r2SCAN+D3(BJ) run on tetragonal Pd5Sn7 intermetallic (I4mm), As on the Sn site (site 2 of 3), 1 in 21 finished: density of states within about 0.4 eV of the Fermi level = 0.368 states/eV per atom
HSE06 run on Be2ZnTe3 (Cc), (010) surface, 12.2 Å film finished: ionization potential = 5.67 eV
r²SCAN run on TaV2N (C2/m), (010) surface, 8.7 Å film finished: density of states within about 0.2 eV of the Fermi level = 0.662 states/eV per atom
LDA run on trigonal Al5BN3As3 (P3m1), O on the N site (site 1 of 3), 1 in 12 finished: density of states within about 0.4 eV of the Fermi level = 0.129 states/eV per atom
HISS run on tetragonal Ti2TaBi intermetallic (P4/mmm), (110) slab, 12.3 Å film finished: density of states within about 0.2 eV of the Fermi level = 0.424 states/eV per atom
PBEsol run on NbPtSi (Pnma), (001) surface, 7.4 Å film finished: surface energy = 2.47 J/m²
HSE06 run on hexagonal RhAl6Ge2 (rhodium aluminum germanide) (P-62m) finished: density of states within about 0.2 eV of the Fermi level = 0.154 states/eV per atom
vdW-DF2 run on La3Rh2PtSn3 (P-62m), (10-10) surface, 12.9 Å film finished: density of states within about 0.2 eV of the Fermi level = 0.640 states/eV per atom
r²SCAN run on orthorhombic ordered Sc3Te0.5Se0.5 (Amm2) finished: energy of formation = -0.80 eV per atom
PBEsol run on Pd9CuBi2 (P4/mmm), neutral Bi vacancy, 24-atom cell, from the pure elements finished: defect formation energy = 2.98 eV
PBEsol run on CuAuIn4 (I422) finished: volume = 20.4 Å³ per atom
PBEsol run on hexagonal AcAt3(0001) surface (P6_3/m), 7.4 Å film finished: ionization potential = 5.48 eV
PBEsol run on La2IrIn8 (Cmmm), Sr substituting for La, 1 in 6 finished: substitution energy = 0.79 eV
r²SCAN run on triclinic Ag3SbF12 (P-1), Cl on the F site (site 2 of 6), 1 in 24 finished: lattice constant a = 5.430 Å, lattice constant b = 5.757 Å, lattice constant c = 7.995 Å, mean distance from the doped site to its 2 nearest neighbours = 2.317 Å, change in volume per atom = 3.552 %
r²SCAN run on cubic AgCuSn intermetallic (F-43m), (110) slab, 10.7 Å film finished: mean distance to the nearest neighbour = 2.627 Å, distance between the film's outermost nuclei = 8.705 Å, shortest distance between two atoms = 2.616 Å
DD-PBE0 run on trigonal Li2HfF6 (lithium hafnium fluoride) (P-31m), neutral H at an interstitial site, 27-atom cell finished: net spin moment of the cell = 1 μB
r²SCAN run on monoclinic Ba2AgCu intermetallic (P2_1/m), (010) slab, 6.9 Å film finished: surface energy = 0.48 J/m²
r²SCAN run on LuInO3 (Pnma), (100) surface, 11.4 Å film finished: computed smallest direct gap = 2.208 eV
HSE06 run on cubic Sr2TiAlO6 (strontium titanium aluminum oxide) (Fm-3m), Y on the Sr site, 1 in 8 finished: density of states within about 0.4 eV of the Fermi level = 0.297 states/eV per atom
HISS run on tetragonal U4Ir4TlIn intermetallic (P4/m) finished: net moment = 0.86 μB per atom
r2SCAN+rVV10 run on AgCu4 (C2/m) finished: density of states within about 0.4 eV of the Fermi level = 0.269 states/eV per atom
r²SCAN run on hexagonal Ti4InN3 (titanium indium nitride) (P6_3/mmc), P on the N site (site 2 of 2), 16.7% P finished: lattice constant a = 3.081 Å, lattice constant c = 24.45 Å, mean distance from the doped site to its 6 nearest neighbours = 2.393 Å, change in volume per atom = 6.407 %
SevenNet-l3i5 (machine-learned potential) run on CoPd2Al3 (P4/mmm), Au substituting for Co, 1 in 4 (remark: doubtful: it relaxed to a cell whose proportions differ from the given one's by over 8%) finished: substitution energy = 0.93 eV
r²SCAN run on TiNbCu (P4/nmm) finished: density of states within about 0.4 eV of the Fermi level = 0.842 states/eV per atom